Simulation summary

formula & space group & case & theory & remark & result & expt. \\
\hline
Si$_{3}$C & P3m1, No. 156 & neutral Si monovacancy (site 8 of 9), 36-atom cell & DFT-PBE & - & largest shift of a host atom 0.503 Å & - \\
6H-ZnS & P63mc & (10-10) surface, 4.3 Å film & HSE06@PBE & - & calculated band gap 1.87 eV & bulk ZnS (6H, P63mc): band gap = 3.84 eV \\
TiMoS$_{4}$ & P$\bar{6}$m2, No. 187 & Sc incorporated on the Ti sublattice, 1 in 4 & r2SCAN+D3(BJ) & - & lattice constant a 3.279 Å; lattice constant c 11.90 Å; mean distance from the doped site to its 6 nearest neighbours 2.496 Å; change in volume per atom 0.234 % & - \\
BiSbSe$_{2}$Te & - & S incorporated on the Se sublattice (next to 1 Bi and 2 Sb) in a sheet, 1 in 8 & DFT (LDA) & doubtful & electron affinity 4.90 eV & - \\
TaSbO5 & Amm2 & neutral Ta vacancy, 28-atom cell, from the pure elements & DFT-PBEsol & - & formation energy 17.77 eV & - \\
YLuTa$_{2}$O$_{8}$ & C2, No. 5 & neutral Ta self-interstitial, 24-atom cell, from the pure elements & DFT-r2SCAN & - & formation energy 5.18 eV & - \\
Sc$_{2}$AlInO$_{6}$ & Cm, No. 8 & - & MACE-MPA-0 (machine-learned potential) & - & shear modulus (Hill average) 54.70 GPa; Young's modulus (Hill average) 133.2 GPa; highest zone-centre vibration of the computed cell 745.7 cm⁻¹; Poisson's ratio (Hill average) 0.218; longitudinal speed of sound in a polycrystal 5.907 km/s; transverse speed of sound in a polycrystal 3.549 km/s & - \\
(010) HZO surface & P2$_{1}$/m, No. 11 & 5.4 Å film & SevenNet-l3i5 (machine-learned potential) & - & surface energy 1.38 J/m2 & - \\
HfSnSi$_{2}$O$_{8}$ & I$\bar{4}$m2, No. 119 & Sb incorporated on the Si sublattice (site 2 of 2), 1 in 6 & DFT-PBEsol & doubtful & substitution energy 6.68 eV & - \\
Nb$_{2}$CO & R$\bar{3}$m, No. 166 & neutral Nb monovacancy, 28-atom cell, from the pure elements & DFT-PBEsol & - & formation energy 0.69 eV & - \\
indium monosulfide & - & 2D sheet & DFT-PBEsol & - & ionization energy 6.42 eV & - \\
MgZn3S3Se & R3m & (11-20) surface, 9.9 Å film & PET-OMAD-S (machine-learned potential) & - & surface energy 0.45 J/m2 & - \\
Na$_{2}$ClBr & R$\bar{3}$m, No. 166 & - & DFT (LDA) & - & lattice constant a 3.978 Å; lattice constant c 19.49 Å & - \\
(10$\bar{1}$0) Ba$_{4}$HgCdSn$_{2}$ surface & R$\bar{3}$m, No. 166 & 8.7 Å film & PET-MAD-S 1.6 (machine-learned potential) & - & surface energy 0.56 J/m2 & - \\
Hf$_{2}$Ag & I4/mmm, No. 139 & - & LAK & - & density of states within about 0.4 eV of the Fermi level 0.389 states/eV per atom & - \\
VWS2Se2 & - & sheet & DFT-r2SCAN & doubtful & work function 5.88 eV & - \\
CsCl-type RbI & Pm-3m & - & DFT-HSE06 & - & calculated smallest direct gap 4.881 eV & RbI (rocksalt, Fm-3m): band gap = 6.1 eV \\
(001) fcc silver surface & - & 8.1 Å film & vdW-DF & - & work function 4.01 eV & work function = 4.64 eV (fcc, single crystal, (001) face) \\
SnGe$_{5}$ & P3m1, No. 156 & neutral Sn monovacancy, 24-atom cell & RPBE & - & density of states within about 0.4 eV of the Fermi level 0.241 states/eV per atom & - \\
Co2Pd & - & (001) film, about 12 Å thick ({110} on the underlying cubic axes), with Fe for the outermost Co & DFT-PBEsol & - & net magnetic moment 1.55 μB/atom & - \\
Hf2SnS6 & C2/m & sheet, 2 layers & rSCAN & - & mean electron effective mass 0.46 m_e & - \\
beta-germanium nitride & - & O incorporated on the N sublattice (site 1 of 2), 1 in 16 & DFT-PBE & - & substitution energy -0.65 eV & - \\
Al$_{3}$GaP$_{4}$ & P$\bar{4}$3m, No. 215 & - & PET-MAD-S 1.6 (machine-learned potential) & - & formation energy -0.68 eV/atom & - \\
SnPS3 & R-3 & sheet, 2 layers & rev-vdW-DF2 & - & electron affinity 4.30 eV & - \\